Computed values

With r2SCAN meta-GGA, we obtain for clinopyroxene CaFeSi₂O₆ (NM calculation) (remark: doubtful: the reference from which the result counts may be unsound) a ΔE relative to the FM-initialized calculation of 1162 meV per Fe atom.